Computed values

Formula, Symmetry, Case, Method, Result
Ge3SiO8, Cmmm, +1% biaxial strain in the (001) plane, PET-OMAD-S (machine-learned potential), strain energy 2.101 meV per atom; ⟨σ∥⟩ (tension positive) 3.608 GPa
rock-salt lithium hydride, -, "+1.6% uniaxial deformation along [111], cell otherwise fixed", PET-OMAD-S (machine-learned potential), strain energy 0.630 meV per atom; uniaxial stress σ (positive in tension) 1.724 GPa
wurtzite AlN, P63mc, +2.25% shear strain between [0001] and [1-100], MACE-MPA-0 (machine-learned potential), strain energy 1.710 meV per atom; τ_shear 2.285 GPa
Sc2InN3, "Immm, orthorhombic", uniaxially strained by -1.2% along [100], SevenNet-l3i5 (machine-learned potential), strain energy 1.606 meV per atom; uniaxial stress σ (positive in tension) -3.565 GPa